## baddeleyite-type hafnium oxide, nearest-neighbor Liᵢ–Si_Hf pair, most favourable atomic arrangement for each defect charge
hybrid DFT (HSE06) results
remark: not checked against measurements
(+1/-1) charge transition level above the VBM at -1.5% hydrostatic volume change: 4.684 eV
(+1/-1) charge transition level above the VBM at +1.5% hydrostatic volume change: 4.413 eV
Fermi level above EV at which the stable charge state changes between +1 and -1, with -2% biaxial strain in the (001) plane: 5.041 eV
Fermi level above EV at which the stable charge state changes between +1 and -1, with +2% biaxial strain in the (001) plane: 4.120 eV
(+1/-1) charge transition level above the VBM at -1% strain under uniaxial stress along [100]: 4.652 eV
(+1/-1) charge transition level above the VBM at +1% strain under uniaxial stress along [100]: 4.425 eV